Simulation summary

Crystal & Space group & Theory & Result & observed \\
\hline
orthorhombic Fe4Na5O9 & No. 44 & r2SCAN+U & volume 13.9 Å³ per atom & - \\
HfMn6Sn4As2 & P6/mmm & r²SCAN & volume 18.3 Å³ per atom & - \\
W2MoN2 & R-3m & r²SCAN & volume 11.3 Å³ per atom & - \\
tetragonal Ag2S4SiSr & No. 121 & r2SCAN+rVV10 & volume 21.5 Å³ per atom & - \\
tetragonal CoFe2Ga & No. 123 & r²SCAN & net magnetic moment 1.72 μB per atom & CoFe2Ga (L2_1, Fm-3m): saturation moment per atom = 1.27 μB \\
tetragonal AlCuLi2P2 & No. 122 & HSE06 & calculated least direct gap 1.54 eV & - \\
tetragonal FeSiTb & No. 129 & GGA-PBE & volume 17.9 Å³ per atom & - \\
monoclinic LiNbO6U & No. 14 & r²SCAN & net magnetic moment 0.00 μB per atom & - \\
orthorhombic Ge2LuPd & No. 71 & r²SCAN & formation energy -0.69 eV per atom & - \\
NaSnBi & P63mc & r²SCAN & calculated band gap 0.00 eV & - \\
monoclinic AgCl6LuNa2 & No. 14 & HSE06 & calculated least direct gap 5.29 eV & - \\
orthorhombic Be2CoHf6 & No. 71 & r²SCAN & volume 18.1 Å³ per atom & - \\
Ruddlesden-Popper Ba3S7Zr2 & No. 139 & GGA-PBE & density 4.19 g/cm³; energy above competing phases 10 meV/atom; cohesive energy 5.19 eV/atom & - \\
orthorhombic AgNa3O2 & No. 72 & PBEsol, fully quasi-harmonic & mean linear thermal expansion at 300 K in the full quasi-harmonic approximation by PBEsol 26.9 10⁻⁶/K & - \\
tetragonal K2PdCl4 (potassium chloropalladite) & No. 123 & HSE06 with spin-orbit coupling & excess of the least direct gap over the band gap by HSE06 with spin-orbit coupling 0.00 eV; narrowing of HSE06's band gap by spin-orbit coupling 0.06 eV & - \\
monoclinic BrCl3O4Si3 & No. 5 & r²SCAN & volume 27.1 Å³ per atom & - \\
kermesite (Sb2OS2) & P-1 & GGA-PBE & density 4.39 g/cm³; energy above competing phases 3 meV/atom; cohesive energy 3.53 eV/atom & density = 4.68 g/cm³ (kermesite) \\
NiRhAl4 & R-3m & GGA-PBE & formation energy -0.55 eV per atom & - \\
tetragonal Fe2Si2Sr & No. 139 & GGA-PBEsol & formation energy -0.42 eV per atom & - \\
MoCrB4 & P-6m2 & r²SCAN & density 6.00 g/cm³; energy above competing phases 156 meV/atom; cohesive energy 5.89 eV/atom; states at Fermi level 0.15 per eV per atom & - \\
orthorhombic B2Ir2Y & No. 70 & r²SCAN & bulk modulus 210 GPa & - \\
monoclinic Te4TiZr & No. 10 & r2SCAN+D4 & net magnetic moment 0.00 μB per atom & - \\
LiOsO4 & I-4 & GGA-PBE & net magnetic moment 0.17 μB per atom & - \\
Rb5Nb4VO15 & P1 & r²SCAN & net magnetic moment 0.00 μB per atom & - \\